LaZnInGa2 (Imm2), on the lattice of LaAuInGa2 by HSE06 -> density of electronic states g(E) within roughly 0.2 eV on either side of the Fermi level 0.228 states/eV per atom
Na₂LiH₂At (I4/mmm, No. 139) by PBEsol -> average volume per atom 18.2 Å³/atom
BaSr₃Te₂Br₄ (Pm, No. 6) by HSE06+D3(BJ) -> harmonic mean of the directional hole effective masses 0.717 m_0, modulus of rigidity (Hill average) 10.93 GPa, Hill-averaged Young's modulus 28.11 GPa, highest Gamma-point phonon wavenumber of the calculated cell 160.8 cm⁻¹, energy relative to the composition-weighted average of Sr₂TeBr₂ and Ba₂TeBr₂ in their R-3m forms 3.376 meV atom⁻¹, ν_VRH 0.286
BaAgBiSeS₂ (Pm, No. 6) by HSE06 -> crystallographic density D_x 6.022 g/cm^3, ⟨d_NN⟩ 2.770 Å, lattice constant a 8.756 Å, lattice parameter b 4.216 Å, cell parameter along the c axis 9.232 Å, interaxial angle β in the conventional cell 104.9 °
PtPd₂Li (P4/mmm, No. 123) by HSE06 -> elastic tensor component C13 141.7 GPa, elastic tensor component C33 196.3 GPa, elastic tensor component C44 85.77 GPa, ν_VRH 0.348, polycrystalline longitudinal sound velocity 4.173 km s⁻¹, polycrystalline transverse sound velocity 2.013 km s⁻¹
SnSi₃ (P-6m2, No. 187), +1% strain applied along the [0001] axis by GFN1-xTB (tight binding) -> average volume per atom 24.3 Å³/atom
ZrPd₃Au₂ (Cmmm, No. 65), -2% (001) biaxial strain by EAM (force field) -> average volume per atom 17.0 Å³/atom
CsKRb₂Br₄F₄ (Amm2, No. 38) by r2SCAN+D4 -> average volume per atom 27.0 Å³/atom
LiCuAl₂Se₄ (I-42m, No. 121) by MS2 (remark: doubtful: it includes the strain energy of another functional's geometry) -> ΔE_f -0.89 eV/atom
CaAl2La (Fm-3m) by LDA -> calculated energy gap 0.00 eV
CdAu₂Sn (Pm, No. 6), fixed MgAu₂Sn cell by HSE12 -> calculated energy gap 0.00 eV
MgTi₂Pt₃ (P4/mmm, No. 123) by SOGGA -> ΔE_f -0.88 eV/atom
Sn3PbGe2Si2 (C2) by r²SCAN -> mean separation ⟨d⟩ between tin and its 4 closest neighbors 2.723 Å, mean separation ⟨d⟩ between lead and its 4 closest neighbors 2.804 Å
Ga₂BP₃ (P3m1, No. 156) by PBEsol -> elastic tensor component C13 49.18 GPa, elastic tensor component C33 240.2 GPa, elastic tensor component C44 59.04 GPa, ν_VRH 0.235, empirical-model Hv 9.832 GPa, polycrystalline longitudinal sound velocity 6.916 km s⁻¹
NbRhSb (F-43m, No. 216) by MS2 -> density of electronic states g(E) within roughly 0.2 eV on either side of the Fermi level 1.395 states/eV per atom, average Fermi velocity 2.119 10⁵ m/s
CsLiZn₂P₂ (P-3m1, No. 164) by vdW-DF -> calculated direct gap E_g,dir 0.932 eV
In₂Sn (C2/m, No. 12) by LDA (remark: doubtful: it includes the strain energy of another functional's geometry) -> ΔE_f 0.02 eV/atom
MgAg₂SiSe₄ (Pmn2₁, No. 31) by PET-MAD-S 1.6 (machine-learned potential) -> min. optical phonon freq. at Γ (imag. as negative) 25.83 cm⁻¹
SrYAgSe3 (Cmcm) by PET-MAD-S 1.6+D3(BJ) (machine-learned potential) (remark: without LO-TO splitting) -> highest Γ-point phonon frequency 196 cm⁻¹
Y₃ZnAl₂ (P4/mmm, No. 123) by r2SCAN+rVV10+SOC -> ΔE_f -0.46 eV/atom
Co₂HfSi₂ (I4/mmm, No. 139), -3% (100) biaxial strain by r2SCAN+SOC -> average volume per atom 12.6 Å³/atom
K₂Al₂SeS₃ (P1, No. 1) by PBE0 (remark: doubtful: it includes the strain energy of another functional's geometry) -> energy relative to the composition-weighted average of KAlS₂ and KAlSe₂ in their C2 forms -1.960 meV atom⁻¹
NbV3C4 (Pm-3m) by HSE06 (remark: without LO-TO splitting) -> highest Γ-point phonon frequency 764 cm⁻¹
Cu₄Sn (I4/m, No. 87), +1.6% (001) biaxial strain, out-of-plane dimension fixed by LDA -> density of electronic states g(E) within roughly 0.2 eV on either side of the Fermi level 0.270 states/eV per atom